| Compound | Symmetry | Case | Functional | Remark | Substitution energy [eV] |
|---|---|---|---|---|---|
| 1T-TiS₂ | P3̄m1 | yttrium-on-titanium substitution (Y_Ti), 1 of 9 replaced | r2SCAN+rVV10 | - | 0.02 |
| Ti₂SiAs₃ | P4̄m2 | hafnium-on-titanium substitution (Hf_Ti), 1 of 8 replaced | rSCAN | doubtful: it includes the strain energy of another functional's geometry | -0.23 |
| 2H-WS₂ | P6₃/mmc | lanthanum-on-tungsten substitution (La_W), 1 of 8 replaced | GGA-PBEsol | doubtful: it includes the strain energy of another functional's geometry | 3.18 |
| AlB2-type YB2 | P6/mmm | Bi substituting for Y, 1 in 8 | r2SCAN+SOC | - | 4.47 |
| HfAuAg | P4/nmm | Ga substituting for Au, 1 in 8 | GGA-PBEsol | - | 0.59 |
| Ag5InSn | C2/c | Hg substituting for In, 1 in 4 | r²SCAN | - | 0.20 |
| AgCu₂O₄ | C2/c | cadmium-on-copper substitution (Cd_Cu), 1 of 8 replaced | r²SCAN | - | 0.34 |
| Fe₃IrSi₄ | R3 | aluminum-on-silicon substitution (Al_Si) (next to 6 Fe, 1 Ir and 6 Si), 1 of 16 replaced | r2SCAN+rVV10 | doubtful: the cells may differ in a second way, such as a distortion that only some of them made, so their differences needn't come from the stated change | -0.08 |
| ordered Rb₀.₅K₀.₅SrI₃ | R3 | tellurium-on-iodine substitution (Te_I) (site 1 of 2), 1 of 18 replaced | MACE-MPA-0+D3(BJ) (machine-learned potential) | - | 2.19 |
| U₂SbN₂ | P3̄m1 | selenium-on-antimony substitution (Se_Sb), 1 of 6 replaced | LDA | doubtful: it includes the strain energy of another functional's geometry | -1.61 |
| 4H hexagonal Ag | - | substitutional tin (Sn_Ag) (site 1 of 2), 1 of 36 replaced | GGA-PBEsol | doubtful | -0.53 |
| SrAgCuSi₂ | I4̄m2 | zinc-on-silicon substitution (Zn_Si), 1 of 10 replaced | GGA-PBEsol | - | 0.68 |
| TiMo₃Se₈ | Pmm2 | antimony-on-selenium substitution (Sb_Se) (site 3 of 4), 1 of 16 replaced | HSE | doubtful: it includes the strain energy of another functional's geometry | 2.22 |
| Ti₄ZnGeC₂ | P6̄m2 | nitrogen-on-carbon substitution (N_C), 1 of 8 replaced | r2SCAN+SOC | doubtful: it includes the strain energy of another functional's geometry | -1.92 |
| SrZn₂Al₆ | P4/mmm | europium-on-strontium substitution (Eu_Sr), 1 of 4 replaced | HSE | - | -0.22 |
| Sc₂TiRh₅B₂ | P4/mbm | phosphorus-on-boron substitution (P_B), 1 of 8 replaced | HSE | doubtful: it includes the strain energy of another functional's geometry | -0.24 |